DFT results

At the WC level, tetragonal CoHgNi₂ (P4/mmm) shows a total magnetic moment per atom of 0.66 μB/atom. According to hybrid DFT (HSE06), rhombohedral BiCa₂IrO₆ (R3̄) (remark: doubtful: the run may have ended in a false, metastable or unconverged electronic or spin state) has an incompressibility of 133 GPa. At the SevenNet-l3i5 (machine-learned potential) level, rhombohedral Ag₂GaLa₄Ni (R3̄m) shows a lowest optical phonon frequency at Γ (imaginary shown as negative) of -28.14 cm⁻¹. At the r2SCAN+rVV10 level, orthorhombic CdGa₂MgNi₄ (Cmmm) shows an atomic volume of 12.8 Å³/atom. According to TASK, trigonal Mo₂ReSe₄Te₂ (P3m1) (remark: doubtful) has a largest local magnetic moment (spin contribution) of 1.053 μ_B. According to DFT-PBEsol, monoclinic Au₂Cs₃NaSb₂ (Pm) has a ΔEf of -0.44 eV atom⁻¹. According to r2SCAN+D3(BJ), triclinic CH₇Ga₃O (P1̄) (-1.2% biaxial strain in the (010) plane) has a calculated band gap of 2.98 eV. According to hybrid DFT (HSE06), monoclinic Bi₃LiNa₂S₈Zr (C2/m) has a calculated minimum direct band gap of 2.842 eV.